Q: What does DFT-HSE06 give for a 2D sheet of GeBi₂Te₄ (at an in-plane biaxial strain of +1%)?
A: The ionization energy is 5.53 eV.